According to HSE06, the (110) surface of Nb5In in P4/mmm (9.6 Å film) has a density of states within about 0.2 eV of the Fermi level of 0.819 states/eV per atom.
At the PBEsol+D3(BJ) level, S substituting for N (3-fold site) in SrN6 in Fddd (1 in 36) shows a net spin moment of the cell of 1 μB and a largest spin moment on one atom of 0.331 μB.
At the r²SCAN level, the (111) cubic TiAl3 surface (11.4 Å film) shows a density of states within about 0.2 eV of the Fermi level of 0.343 states/eV per atom.
At the rVV10 level, the neutral Cu self-interstitial in orthorhombic CuAsSe2 in Pnma, no. 62 (32-atom cell, from the pure elements) shows a formation energy of 0.81 eV.
At the vdW-DF-C09 level, Sn substituting for Al (site 4 of 4) in IrCu2Al9 in P4/mmm (1 in 36) shows a density of states within about 0.4 eV of the Fermi level of 0.339 states/eV per atom.
According to HISS, a 2D slab of monoclinic CaOCl in C2/m, no. 12 (2 layers) has an ionization potential of 9.22 eV.
According to PET-OMat-S (machine-learned potential), trigonal Hg3Mg6SeS5Te3 in P31m, no. 157 has a bulk modulus of 44 GPa.
According to PBEsol, neutral Pd on the Ta site in tetragonal Ta2Pd9Te in P4/mmm, no. 123 (24-atom cell) (remark: doubtful) has a density of states within about 0.4 eV of the Fermi level of 0.504 states/eV per atom.
According to PBEsol, Cs4HgP2 in R-3m (remark: without LO-TO splitting) has a highest zone-center phonon frequency of 320 cm⁻¹.
According to optPBE-vdW, the (110) cubic HfRhCuAl surface in F-43m, no. 216 (8.8 Å film) has a work function of 4.23 eV.
At the PBEsol level, Y on the Tb site in cubic Laves phase TbAl2 (1 in 8) shows a substitution energy of 0.00 eV.
According to BEEF-vdW, C on the N site (site 1 of 5) in monoclinic Hf3TiN4 in C2/m, no. 12 (1 in 24) has a density of states within about 0.4 eV of the Fermi level of 0.362 states/eV per atom.